Computed values

Within DFT-r2SCAN, melilite-type Sr₂MgGe₂O₇ (-0.5% uniaxial deformation along [001]) is found to have an average strain perpendicular to the loading direction of 0.117 %.
ZrTi2Cr2N5 in R3m (+3% uniaxial strain along [0001]) was studied in DFT-PBE, where its average strain perpendicular to the loading direction equals -0.741 %.
RhCuAl₄ in No. 97 (+1% uniaxial deformation along [001]) was studied in DFT-PBEsol, where its average strain perpendicular to the loading direction equals -0.268 %.
Ba3SrNb2O9 in P63/mmc (-0.75% uniaxial strain along [1-100]) was studied in DFT-PBEsol, where its average strain perpendicular to the loading direction equals 0.245 %.
Within DFT-PBE, TaNb₂TiCo₈ in No. 156 (+1.5% uniaxial deformation along [0001]) is found to have an average strain perpendicular to the loading direction of -0.408 %.
InAl4P5 in R3m (-0.5% uniaxial strain along [0001]) was studied in DFT-PBEsol, where its average strain perpendicular to the loading direction equals 0.113 %.
C11b tungsten disilicide (+1.2% uniaxial deformation along [110]) was studied in DFT-PBEsol, where its average strain perpendicular to the loading direction equals -0.156 %.
Within DFT-PBE, NaBaIn2GaP4 in P-42m (-4.5% uniaxial strain along [001]) is found to have an average strain perpendicular to the loading direction of 1.454 %.
inverse trirutile Mn₂TeO₆ in No. 136 (-1% uniaxial deformation along [110]) was studied in DFT-PBEsol, where its average strain perpendicular to the loading direction equals 0.155 %.
Ti₇CN₆ in No. 166 (+1.2% uniaxial deformation along [0001]) was studied in DFT-PBE, where its average strain perpendicular to the loading direction equals -0.290 %.
Sn3Si3C4Ge2 in P3m1 (-0.5% uniaxial strain along [1-100]) was studied in rev-vdW-DF2, where its average strain perpendicular to the loading direction equals 0.135 %.
Within DFT-r2SCAN, LaTeCl in No. 129 (-3.6% uniaxial deformation along [110]) is found to have an average strain perpendicular to the loading direction of 0.863 %.